Calculated properties

HISS run on an N dangling bond (backed by three Ga) near the interface of Si3N4 on the polar faces of GaN, 0.8 Å into the GaN from interface 2, the N face, (000-1), of GaN against Si3N4, total charge 0, reaction: N• + H2 → N-H + H (remark: one path at one site in one model; the released atom ends up bonded, not free; not checked against measurements) finished: apparent activation energy relative to the separated neutral dangling bond and gas-phase H2 = 0.65 eV, reaction energy at infinite separation of reactants and products = -0.38 eV
HISS run on an N dangling bond (backed by two Si and one Ga) near the interface of Si3N4 on the polar faces of Al0.25Ga0.75N, 1.5 Å into the amorphous Si3N4 from interface 1, the metal face, (0001), of Al0.25Ga0.75N against Si3N4, total charge 0, reaction: N• + H2 → N-H + H (remark: one path at one site in one model; the bonds that change differ from those named; the released atom ends up bonded, not free; more than one step, with one saddle converged; not checked against measurements) finished: apparent activation energy relative to the separated neutral dangling bond and gas-phase H2 = 1.17 eV